Simulation summary

Calculations on Pb15Zr16OsO48 (P1) with DFT (r2SCAN) yield a formation energy of -2.66 eV/atom.